DFT results

VAuGa (space group P4/nmm, tetragonal) was studied in DFT (r2SCAN), where its absorption cross section per particle volume (C_abs/V) for a small sphere immersed in water, 400 to 700 nm equals 9.5 μm²/μm³ and its absorption cross section per particle volume (C_abs/V) for a small sphere immersed in water, 700 to 1350 nm equals 3.6 μm²/μm³.